Calculated properties

Formula  Case  Functional  Remark  Result
Rh(CH2CHCH2)3* → Rh(CH2CHCH2)2* + CH2CHCH2* on NH/Rh(111) (NH precoverage = 3.8 nm⁻²)  1.57 nm² of surface per periodic cell  harmonic transition-state theory on optB88-vdW//rev-vdW-DF2  the same calculation in rev-vdW-DF2 missed its lab check on clean surfaces' barriers; only an estimate, as no saddle converged; may be too fast, as any rise to the separated fragments isn't counted  log10 of the forward rate coefficient in s⁻¹ at 200 °C 7.9; log10 of the forward rate coefficient in s⁻¹ at 300 °C 8.8; log10 of the forward rate coefficient in s⁻¹ at 400 °C 9.5
CF2* → CF* + F* on Ru(0001)  -  harmonic transition-state theory on optB88-vdW//rev-vdW-DF2  the same calculation in rev-vdW-DF2 missed its lab check on barriers  log10 of the forward rate coefficient in s⁻¹ at 200 °C 12.1; log10 of the forward rate coefficient in s⁻¹ at 300 °C 12.2; log10 of the forward rate coefficient in s⁻¹ at 400 °C 12.3; log10 of the reverse rate coefficient in s⁻¹ per surface site at 300 °C, for unit coverages of the reacting species 0.5
reaction C2H5* + O* → C2H4* + OH* on the Mo(321) surface  -  harmonic transition-state theory on optB88-vdW//rev-vdW-DF2  the same calculation in rev-vdW-DF2 missed its lab check on barriers  log10 of the forward rate constant in site⁻¹ s⁻¹ at 200 °C and unit coverages -1.1; log10 of the forward rate constant in site⁻¹ s⁻¹ at 300 °C and unit coverages 1.3; log10 of the forward rate constant in site⁻¹ s⁻¹ at 400 °C and unit coverages 3.0; log10 of the reverse rate coefficient in s⁻¹ per surface site at 300 °C, for unit coverages of the reacting species 5.8
the reaction CH2CNCH* → CHCNCH* + H* on Ir(111)  -  harmonic transition-state theory on rev-vdW-DF2  this method missed its lab check on barriers  log10 of the forward rate coefficient in s⁻¹ at 200 °C 9.6; log10 of the forward rate coefficient in s⁻¹ at 300 °C 10.2; log10 of the forward rate coefficient in s⁻¹ at 400 °C 10.6; log10 of the reverse rate coefficient in s⁻¹ per surface site at 300 °C, for unit coverages of the reacting species 7.3